First-principles data

Q: What does r2SCAN+rVV10 give for the etch step SF6(g) → F (on 1 W) + SF5 (on 1 O) (SF6 breaking its S-F bond) on clean monoclinic WO3(001) surface (A = 1.08 nm² per surface cell)?
A: The atomic charge of the reacting W atom at the transition state from Bader analysis is 3.24 e, the atomic charge of the reacting O atom at the transition state from Bader analysis is -0.91 e, the atomic charge of the reacting S atom at the transition state from Bader analysis is 4.15 e and the atomic charge of the reacting F atom at the transition state from Bader analysis is -0.72 e.

Task: estimate the r2SCAN+rVV10 result for the band of the O-H stretch of hydrogen-bonded OH bonded to Si (the higher in wavenumber of 2 such; one mode per cell) at the reacting site before the step O-H* + SiMe3(NEt2) → O-SiMe2(NEt2)* + CH4 on amorphous SiO2 with 4.1 OH/nm² (A_cell = 1.5 nm²) (remark: not checked against measurements; one small patch, and a learned potential made the glass).
Answer: per-cell infrared absorption intensity for light polarized normal to the surface 12 km/mol